{"formula": "CdSnP2", "sg": "Pmc21", "xc": "LDA", "crystal density [g/cm³]": 5.00, "measured": "CdSnP2 (chalcopyrite, I-42d): density = 4.853 g/cm³ (X-ray)"}